tungsten disulfide (space group P6_3/mmc, #194), (0001) plane strained biaxially by +2.4%, remaining dimensions unchanged | r2SCAN+D3(BJ)-ATM | energy relative to the unstrained cell 19.51 meV/atom | mean in-plane stress, positive in tension 6.828 GPa
NaFeN (space group P6_3mc, #186), -1% equibiaxial strain in (10-10) | PBE | energy relative to the unstrained cell 1.394 meV/atom | mean in-plane stress, positive in tension -1.677 GPa
In2Ga2AlAs5 (space group R3m, #160), -1% uniaxial deformation along [1-100] | PBE | energy relative to the unstrained cell 0.695 meV/atom | uniaxial stress, positive in tension -0.830 GPa
CoCuAl3 (space group I4mm, #107), -2% equibiaxial strain in (001) | CHGNet 0.3.0 (machine-learned potential) | energy relative to the unstrained cell 2.945 meV/atom | mean in-plane stress, positive in tension -1.917 GPa
aluminum chloride (space group C2/m, #12), -1.5% equibiaxial strain in (001) | PBE+D3(BJ) | energy relative to the unstrained cell 3.301 meV/atom | mean in-plane stress, positive in tension -1.531 GPa
hafnium oxide (space group Pca2_1, #29), (010) plane strained biaxially by +2.4%, remaining dimensions unchanged | PET-OMat-S (machine-learned potential) | energy relative to the unstrained cell 15.05 meV/atom | mean in-plane stress, positive in tension 6.180 GPa
zincblende beryllium sulfide (space group F-43m, #216), uniaxially strained by +1.5% along [001], zero transverse strain | MACE-MPA-0 (machine-learned potential) | energy relative to the unstrained cell 1.651 meV/atom | uniaxial stress, positive in tension 2.415 GPa
rocksalt lithium chloride, +1.5% equibiaxial strain in (110) | PBE+D4 | energy relative to the unstrained cell 1.801 meV/atom | mean in-plane stress, positive in tension 1.127 GPa